Computed values

Compound & Space group & Functional & Magnetic moment per atom [μB/atom] \\
\hline
Mg$_{2}$Rh$_{3}$Ge & P6$_{3}$/mmc, No. 194 & r2SCAN & 0.00 \\
MgGa$_{2}$ & P-62m, No. 189 & PBEsol & 0.00 \\